{"compound": "Si3≡Si• dangling bond near the SiO2/Si(001) interface", "system": "0.7 Å into the Si from interface 2, total charge +1, reaction: Si-H → bare Si + H in a nearby bond", "method": "HSE", "remark": "one path at one site in one model; the products have a lower arrangement; this method missed its lab check", "E_FS relative to neutral passivated site + hole at Si VBM [eV]": 1.82}